{"compound": "VWCr2", "space_group": "Fm-3m, #225", "method": "GGA-PBEsol", "volume [Å³ per atom]": 12.7}